r²SCAN molecular dynamics run on SiC [P63mc, #186], Si knock-on, one simulation of a 22.6 eV primary knock-on atom with 4 bonds to C on one of the crystallographically distinct 4H sites, supercell of 192 atoms at 0 K, launched towards one bonding partner roughly 3° off their axis, 3° from the direction to a bonded atom and 109° from the c axis, along a line missing the carbon atom 1.9 Å ahead by 0.1 Å finished: PKA displacement at t = 3.61 fs = 0.44 Å, PKA displacement at t = 5.44 fs = 0.63 Å, PKA displacement at t = 7.38 fs = 0.78 Å, PKA displacement at t = 11 fs = 0.94 Å, PKA displacement at t = 16.68 fs = 1.05 Å, PKA displacement at t = 24.84 fs = 1.09 Å
r²SCAN molecular dynamics run on Si3N4, N knock-on, β-Si3N4 structure, on a threefold axis, bonded to 3 Si, 182-atom cell at 0 K, kicked along [-0.73 0.22 0.51 1], 40° from pointing at a bonded neighbour, on a line that passes 0.4 Å from the Si atom 4.3 Å ahead, one trajectory after a recoil of 15.7 eV finished: PKA displacement at t = 2.29 fs = 0.33 Å, PKA displacement at t = 3.83 fs = 0.53 Å, PKA displacement at t = 5.43 fs = 0.71 Å, PKA displacement at t = 8.21 fs = 0.96 Å, PKA displacement at t = 11.55 fs = 1.20 Å, PKA displacement at t = 18.08 fs = 1.56 Å
r²SCAN molecular dynamics run on MgO [Fm-3m, #225], Mg knock-on, struck atom bonded to 6 O, 35.7 eV transferred, single event, 184 atoms per cell, 0 K, initial momentum ~3° off [110] and 43° off the direction to a bonded atom, Mg lying 3.0 Å downrange at a lateral offset of 0.1 Å finished: PKA displacement at t = 3.34 fs = 0.56 Å, PKA displacement at t = 4.69 fs = 0.77 Å, PKA displacement at t = 6.76 fs = 1.09 Å, PKA displacement at t = 10.54 fs = 1.58 Å, PKA displacement at t = 15.17 fs = 1.98 Å, PKA displacement at t = 23.27 fs = 2.13 Å